Calculated properties

compound	space group	system	method	remark	result
BiSn$_2$Ba$_3$O$_9$	P$\bar{3}$m1	Bi$_{\mathrm{Sn}}$ (q = 0), 30-atom supercell	HLE17	-	density of states within about 0.4 eV of the Fermi level 0.088 states/eV per atom
BaCa4Mg	P4/mmm	Sn substituting for Mg, 1 in 4	MACE-MPA-0 (machine-learned potential)	-	substitution energy -1.34 eV
AgCo$_4$Hf	F$\bar{4}$3m	Ag$_{\mathrm{Hf}}$ (q = 0), 24-site supercell, all Δμ = 0 relative to the elemental phases	MACE-MPA-0 (machine-learned potential)	-	formation energy 2.90 eV
(11$\bar{2}$0) Pt$_2$RhRu$_5$ surface	P3m1	5.4 Å slab	r2SCAN	-	surface energy 3.00 J/m²
Ga$_3$In$_4$P$_2$As$_5$	R3m	-	HSE06	-	calculated widest gap near the Fermi level 0.498 eV; calculated gap between filled and empty levels 0.498 eV
Pd4Ag3	C2/m	-	r2SCAN	-	density of states within about 0.4 eV of the Fermi level 0.790 states/eV per atom
Co$_3$BSn	Pm$\bar{3}$m	-	r2SCAN	-	density of states within about 0.4 eV of the Fermi level 0.761 states/eV per atom
FeAl5	Pmma	(001) surface, 13.9 Å film	HSE06	doubtful: it includes the strain energy of another functional's geometry	surface energy 1.37 J/m²